Calculated properties

Within transition-state theory on optB88-vdW//r2SCAN+rVV10 (no better than guessing on published processes), the initial uptake of HfCl4 after the inhibitor butylphosphonic acid (100 Pa; a layer with a one-molecule gap in each cell wherever it stays) on clean Cu(111) compared with amorphous Ta₂O₅ with an OH density of 4.7 nm⁻² (precursor pressure at the surface 10 Pa) (remark: r2SCAN+rVV10 missed its lab check on sticking probabilities; first steps on ideal surfaces, not a film's selectivity; one patch of a glass that a learned potential made; the slab has a lower form; this approach missed its lab check on selectivity; uptake on Cu(111) is rough; uptake on Ta2O5 is rough) is found to have a log10 of the uptake rate on Cu(111) over that on Ta2O5 (150 °C) of -10.4, a log10 of the uptake rate on Cu(111) over that on Ta2O5 (250 °C) of -9.2 and a log10 of the uptake rate on Cu(111) over that on Ta2O5 (350 °C) of -8.4.